Calculated properties

Calculations on C28H22O2S4 in P21/c (at 0.5 GPa) with HLE17 yield a directional harmonic mean hole mass ⟨1/mh*⟩⁻¹ of 1.662 mₑ.